We ran rev-vdW-DF2 with HSE06 band edges on Ag on B's site in cubic BAs in F-43m (with the pure elements as reservoirs) (remark: not checked against measurements) and found that its formation energy ΔEf with the Fermi level at the center of the bandgap is 4.04 eV and its thermodynamically stable charge state at EF = E_VBM + Eg/2 is 0.00 e.
When the reaction Co(CO)3(NO) → Co(CO)2(NO)* + CO (neutral ligand's displacement) on hydroxylated α-Al2O3(0001), with 15.3 bridging OH per nm² (1.37 nm² cell) is calculated with RPBE//r2SCAN+rVV10 (remark: not checked against measurements), the surface reaction barrier from the adsorbed reactant, E_act is 1.56 eV, the ΔETS with reactants at infinite separation as reference is 1.90 eV, the reverse activation energy from the adsorbed products is 0.58 eV and the overall energy barrier including desorption (largest rise from any state to a later one) is 1.90 eV.
We ran r2SCAN ΔSCF on HSE06 geometries on an O atom (bonded to 2 Si at 1.60 to 1.67 Å with an angle of 119°; 4.6 Å from the defect's centre; 1.8 Å into the amorphous SiO2 from the interface) at an O vacancy with 2 La in place of Hf and Zr beside it (charge 0; 0.8 Å into the orthorhombic Hf0.5Zr0.5O2 from the interface) in a stack of Hf0.5Zr0.5O2 (orthorhombic, (100) orientation) on SiO2 (amorphous) (remark: atoms' shifts narrowly missed their lab check; one small model of the interface; the alloy is an ordered stand-in; includes a wider rearrangement of the stack; atoms move off their sites; includes this model's interface dipole) and found that its O 1s XPS shift relative to the mean line of pristine orthorhombic Hf0.5Zr0.5O2 is 2.10 eV.
We ran HSE06 + one-dimensional multiphonon theory on Ru on Ga's site in CuAu-I ordered InGaAs2 in P-4m2 (net spin 0 μB at charge +1 and 1 μB at charge 0) (remark: such values missed their lab check badly, and real capture can be far faster) and found that its direct multiphonon hole capture cross-section at 300 K, charge state 0 is 2.2e-15 cm², its direct multiphonon hole capture cross-section at 150 K, charge state 0 is 3.9e-16 cm², its direct multiphonon hole capture cross-section at 450 K, charge state 0 is 4.3e-15 cm², its direct multiphonon rate coefficient for hole capture at T = 300 K into the defect with initial charge q = 0 is 3.9e-08 cm³/s and its activation energy of the hole capture cross section near 300 K for charge state 0 is 0.05 eV.
We ran r²SCAN on a tin–tin defect pair (Sn_Hf–Sn_Hf) in monoclinic HfO2 in P21/c (charge -2, atom: O with 2 Sn at 1.98 to 2.17 Å and 1 Hf at 2.06 Å, 2.0 Å from the defect) and found that its net Bader charge on O in the ground state is -1.30 e and its change in O Bader charge relative to the perfect crystal is -0.01 e.
We ran RPBE//rev-vdW-DF2 on Si3H8* → SiH3SiH2SiH2* + H* on Si-terminated C54-TiSi2(111) with 8.8 Br/nm² preadsorbed (A = 1.36 nm²) (remark: the surface itself rearranges; the layer rearranges into a lower form than its reference; it may split as it lands; the layer has a lower arrangement that the search missed; counts from the reactant's rearranged layer; the top may be too high, as its layer is in a higher form than the reactant's; the search may have missed a lower arrangement of the layer; may include a further rebuilding of the surface; the layer is metastable; the reactant is unbound in this method, so this means little) and found that its activation energy from the adsorbed reactant is 3.20 eV.
When the recoil ejection of TiO from the surface of O/TiN(100) at a coverage of 8.4 atoms/nm² on the initially bare surface (E_kick = 13.85 eV away from the surface along its normal, on TiO as a whole incl. bridging ligands, single run, 5 Ti-N and 1 O-Ti anchoring bonds, Ti 1.80 Å below the topmost atom, 0.71 nm² cell, 0 K) is calculated with r2SCAN molecular dynamics, the change in TiO height from 0 to 83.65 fs is 3.51 Å, the change in TiO height from 0 to 104.53 fs is 4.07 Å, the change in TiO height from 0 to 124.18 fs is 4.50 Å, the change in TiO height from 0 to 152.25 fs is 5.02 Å and the change in TiO height from 0 to 183.1 fs is 5.52 Å.
We ran PBEsol on HSE06 geometries on an arsenic–manganese defect pair (As_N–Mn_Ga) in alpha-GaN (charge -1, spin 5/2, about C3v symmetry, nucleus: Ga with 4 N at 1.96 to 1.98 Å, 5.66 Å from the atom with the most spin) and found that its e²qQ/h for ⁶⁹Ga is 8.52 MHz and its Voronoi spin population of the atom is 0.007 electrons.
When an O vacancy with added H near the interface of SiO2 on the polar faces of 4H-SiC (model 3) (d = 0.8 Å into a-SiO2 from interface 1, 4H-SiC(0001) Si face / a-SiO2) is calculated with HSE (remark: one site in one model; not checked against measurements), the energy released on binding a free H atom, with the defect in charge state +1 both before and after is 4.27 eV, the E_bind relative to an isolated H atom (Fermi energy at the 4H-SiC VBM, positive for exothermic binding) is 3.18 eV and the hydrogen binding energy referenced to the isolated atom (Fermi energy at the center of the 4H-SiC bandgap, positive if favorable) is 1.61 eV.
We ran r²SCAN on an O atom (bonded to 3 In; to 4 In without the defect; 2.51 Å from the defect) at an O vacancy holding one H (charge -1; as H on metal; the missing O was bonded to 2 In and 1 Ga; nearest metals Ga at 1.8 Å, In at 2.0 Å, In at 2.4 Å, In at 3.4 Å and In at 3.5 Å) in amorphous In-Ga oxide (In:Ga = 2:1) (remark: not checked against measurements; a learned potential made the glass; it may ionize in a larger cell; metals trap two of the electrons, and in HSE06 such forms are almost never as stable as charge +1; includes a lasting rearrangement of the glass; without the cell's charged background, about 0.2 eV higher per unit of positive charge; with the core hole its sign may differ) and found that its initial-state O 1s binding energy relative to the average for oxygen in the defect-free film is -0.27 eV and its defect-induced initial-state shift in the O 1s binding energy of the same atom is -0.21 eV.
We ran r²SCAN on an In atom (bonded to 6 O at 2.13 to 2.35 Å) in a-In-Ga-O (cation ratio In:Ga = 3:1) (pristine, quenched model 8) (remark: such values missed their lab check, which had only other elements; a learned potential made the glass) and found that its ¹¹⁵In quadrupole coupling C_Q (eQV_zz/h) is 144 MHz and its EFG asymmetry parameter η is 0.44.
We ran r2SCAN+rVV10 on O-deficient Mg-doped monoclinic Hf0.5Zr0.5O2 (P21/c), 3.12% of cations replaced by Mg, 1.56% of O sites vacant to balance the dopant and 1.56% more vacant and uncompensated (stress-free, Zr16Hf15MgO62 SQS supercell, one configuration) and found that its effective coordination number of oxygen is 3.4 and its average length of bonds to O is 2.130 Å.
We ran ωB97M-V/SMD//B3LYP-D4 on the aqueous cleavage of the Si-O bond of Si(OSiH3)3-OSiH3 (a cluster model of SiO2) by two HF (3 further explicit waters, etchant at 1 mol/L, its parts already together, associative path) (remark: this method missed its lab check) and found that its reactant complex (RC) electronic energy relative to infinitely separated reactants is -31.7 kJ mol⁻¹, its relative electronic energy of TS1 (Si–F formation and H transfer, separated reactants set to zero) is -13.9 kJ mol⁻¹, its first-intermediate (adduct) electronic energy relative to the free reactants is -25.2 kJ mol⁻¹, its TS2 electronic energy (H transfer, vs. free reactants) is -22.7 kJ mol⁻¹, its INT2 (adduct) electronic energy relative to infinitely separated reactants is -27.4 kJ mol⁻¹ and its electronic energy of adduct INT3 minus the sum of the electronic energies of the isolated reactants is -23.4 kJ mol⁻¹.
When a free-standing 1.95 nm thick (100) film of OsAl in Pm-3m (13 atomic layers, both faces Al-terminated, 300 K, current along [010]) is calculated with PBEsol + non-self-consistent spin-orbit coupling on rescaled r2SCAN geometries (remark: not checked against measurements), the width-normalized ballistic conductance is 24.6 G₀/nm, the ballistic conductance normalised to cross-sectional area is 0.981 ×10¹⁵ S/m², the ratio of ballistic conductance per cross-sectional area to that of the bulk is 0.809 and the σ/σ_bulk (same constant τ) is 0.722.
When the Pt3 Ti1 (111) surface in Pm-3m (Cu₃Au-type (L1₂) slab, 15.8 Å thick, 1×1 lateral cell, relaxed, interlayer spacing at the cut 2.26 Å, Pt and Ti both in the top layer on each side, Ti atom at a depth of 2.05 Å below the top atom) is calculated with r²SCAN, the vertical shift from the bulk lattice site (positive towards the vacuum) is 0.23 Å, the lateral atomic relaxation from the bulk-truncated position is 0.00 Å, the QTAIM atomic charge is 1.69 e and the d_min(Ti-Pt) is 2.582 Å.
We ran r2SCAN molecular dynamics on one impact of a neutral 25 eV Ar atom on SiO2 (α-cristobalite) (101) with 2.4 (CH3)3SiO– and 2.4 OH per nm² (incident along the normal, on a line that passes 1.79 Å from H 0.4 Å above the top and 1.19 Å from H 0.1 Å below the top, slab at 0 K) (remark: not checked against measurements; one trajectory, not a mean) and found that its θ_out of reflected Ar w.r.t. the surface normal is 5 degrees and its angle through which the reflected Ar projectile is deflected from its original direction is 175 degrees.